O6 P2 Zn1 (No. 9) was studied in r2SCAN, where its net magnetization equals 0.00 Bohr magnetons per atom.
Within r2SCAN, Al1 Be1 Cu1 Mg1 S4 (No. 7) is found to have an EST (electron) of 0.03 eV and a self-trapped electron level depth of 1.23 eV.
R-Nb2O5 (No. 12) was studied in a learned potential, on slabs that it relaxed and DFT didn't, where its area-weighted surface energy of the Wulff shape (MLIP-relaxed slabs, no DFT relaxation) equals 0.88 J m-2, its area fraction of the dominant facet family in the Wulff shape (MLIP-relaxed slabs, no DFT relaxation) equals 26 %, its Wulff shape flatness (MLIP-relaxed slabs, no DFT relaxation) equals 1.3, its elongation of the Wulff construction from slabs optimized with a machine learning interatomic potential but not with DFT equals 1.17 and its equilibrium morphology sphericity (slabs optimised by ML potential, not by DFT) equals 0.91.
Within r2SCAN, Ag4 Ga1 O12 Ta3 (No. 148) is found to have a net magnetization of 0.10 Bohr magnetons per atom.
Within r2SCAN+rVV10, TmLuO2(O2) (P-1) is found to have a volume per atom of 13.9 Å^3/atom.
Within r2SCAN+rVV10, Zr3TiIn4Si6Te2 (P21/m) is found to have a theoretical energy band gap of 0.00 eV.
Within the study of adsorption in BEEF-vdW (on RPBE's structures), an Ag1 Cd7 Mg8 Te16(100) slab (No. 6) (slab: large) is found to have a BEEF-vdW error estimate for E_ads(Cl) of 0.19 eV.
ordered In0.2Ga0.8N (No. 82) was studied in r2SCAN, where its net magnetization equals 0.00 Bohr magnetons per atom.
Within r2SCAN+rVV10, F8 Pd1 Pt1 (No. 5) is found to have a volume per atom of 12.2 Å^3/atom.
In2 Mg1 N2 (No. 166) was studied in HSE06, where its theoretical direct band gap equals 1.12 eV.
CaNd3Ru4O12 (Pm) was studied in r2SCAN (remark: 4f moments left out), where its net magnetization equals 0.25 Bohr magnetons per atom.
Within r2SCAN, an Al2 Hf1 O5(121) slab (No. 55) is found to have a surface energy of 1.50 J m-2.
Within HSE06 with spin-orbit coupling, RbCuPdSe5 (P21/m) is found to have a theoretical energy band gap of 1.76 eV.
Within r2SCAN, KAlSiO4 (I-4) is found to have a formation energy per atom of -3.01 eV atom⁻¹. In experiments on K2Al2Si2O8 (phase not stated), the formation enthalpy is -1013.4 kcal/mol (298 K).
ordered Ba0.5Ca0.5O2 (No. 14) was studied in HSE06, where its theoretical energy band gap equals 3.87 eV.
Within r2SCAN+rVV10, Ac1 N3 W1 (No. 161) is found to have a net magnetization of 0.00 Bohr magnetons per atom.